With GGA-PBE, we obtain for monoclinic NaBaBO₃ (C2/m, No. 12) a theoretical band gap of 3.79 eV.